lanthanum aluminum sulfide La3AlS6 (R3, no. 146) | r²SCAN | elastic Debye temperature: 261.0 K
Co4Pt3Mn2 (C2/m) | PBEsol | calculated band gap: 0.00 eV
Br5MoORb2 (I4mm, no. 107), substitutional Ta on the Mo site, 1 in 4 | r²SCAN | net spin moment of the cell: 3 μB | largest spin moment on one atom: 0.477 μB
intermetallic CaPtIn5 (P4/mmm, no. 123), substitutional Ag on the In site (11-fold site), 1 in 20 | MACE-MPA-0 (machine-learned potential) | substitution energy: 0.22 eV
Br2I2K2Te (Fmmm, no. 69) | PET-MAD-S 1.6 (machine-learned potential) | shear modulus (Hill average): 5.20 GPa | Young's modulus (Hill average): 13.51 GPa | highest zone-centre vibration of the computed cell: 157.8 cm⁻¹ | energy of mixing from K2TeI4 and K2TeBr4 in the I4/mmm structure: -4.381 meV/atom | Poisson's ratio (Hill average): 0.299 | longitudinal speed of sound in a polycrystal: 2.206 km/s
niobium platinum germanide NbPtGe (Pnma, no. 62), (001) face, 7.5 Å film | PET-OMat-S (machine-learned potential) | surface energy: 1.74 J/m2
Ga8Si3GeO4 (C2) | r²SCAN | volume: 16.7 Å³/atom
Cu7Zn2 (P-62m), (10-10) surface, 18.0 Å film | LDA | work function: 5.00 eV
lanthanum palladium silicide LaPdSi2 (Cmcm, no. 63) | HSE06 | energy of formation: -0.97 eV/atom
(10-10)-oriented intermetallic Nb2CoNi3 surface (P63/mmc, no. 194), 12.3 Å film | SevenNet-l3i5 (machine-learned potential) | surface energy: 1.76 J/m2
(100)-oriented intermetallic W5Cr surface (C2/m, no. 12), 9.3 Å film | PBEsol | surface energy: 4.02 J/m2
hafnium bismuth antimonide Hf4Bi7Sb (I-42m, no. 121) | OFR2 | energy of formation: -0.13 eV/atom
intermetallic Ca3Ag4Al7 (P-1, no. 2) | LDA | density of states within about 0.4 eV of the Fermi level: 0.388 states/eV per atom
intermetallic Cs2PdBi2 (Cmcm, no. 63) | PBEsol | calculated smallest direct gap: 0.664 eV
As3Ge2SbZn2 (C2, no. 5) | HSE06 | calculated band gap: 0.80 eV
intermetallic MnCo5Ni2 (P4/mmm, no. 123) | r²SCAN | lattice constant a: 3.480 Å | lattice constant c: 7.321 Å
intermetallic Sc4Rh5In (P4/mmm, no. 123), neutral Rh vacancy defect (next to 6 Rh and 8 Sc), 40-atom cell | r²SCAN | mean outward shift of the defect site's first shell of neighbours: 0.000 Å | largest shift of a host atom: 0.049 Å
calcium nickel antimonide Ca6NiSb2 (P-62m, no. 189), (10-10) face, 14.2 Å film | r²SCAN | mean distance to the nearest neighbour: 3.092 Å | distance between the film's outermost nuclei: 12.69 Å | shortest distance between two atoms: 2.942 Å
intermetallic YScAl2 (P4/mmm, no. 123) | r²SCAN | density of states within about 0.4 eV of the Fermi level: 0.441 states/eV per atom | shear modulus (Hill average): 40.08 GPa | Young's modulus (Hill average): 101.4 GPa | energy of mixing from YAl and ScAl in the Pm-3m structure: 38.21 meV/atom | Poisson's ratio (Hill average): 0.265 | longitudinal speed of sound in a polycrystal: 5.857 km/s
intermetallic Au4Ag (C2/m, no. 12) | HSE06 | calculated band gap: 0.00 eV
calcium copper arsenide CaCu2As2 (P-3m1, no. 164), substitutional Si on the As site, 1 in 18 | LDA | density of states within about 0.4 eV of the Fermi level: 0.619 states/eV per atom
Ta3Cr (Fm-3m) | r²SCAN | density of states within about 0.4 eV of the Fermi level: 1.185 states/eV per atom
scandium zinc nitride Sc2ZnN (Cmcm, no. 63), (110) face, 9.3 Å film | HSE06 | calculated band gap: 0.00 eV
lanthanum titanium oxide La4Ti3O12 (R-3, no. 148), substitutional Te on the Ti site (site 1 of 2), 1 in 6 | r²SCAN | substitution energy: 8.98 eV